Task: estimate the HSE06+D3(BJ) result for C2N2Te3 [Pnma].
Answer: formation energy per atom 0.6 eV atom⁻¹

Task: estimate the r²SCAN result for Y2AuIr [Fm-3m].
Answer: formation energy per atom -0.9 eV atom⁻¹

Task: estimate the r²SCAN result for GaNbO4 [P2/c].
Answer: formation energy per atom -2.6 eV atom⁻¹

Q: What does SevenNet-l3i5 (machine-learned potential) give for V2Pt6B [Fm-3m]?
A: The formation energy per atom is -0.3 eV atom⁻¹.